compound  space group  case  functional  surface energy γ [J m-2]
yttrium disulfide(001) surface  P21/c, monoclinic  11.6 Å thick layer  r²SCAN  0.75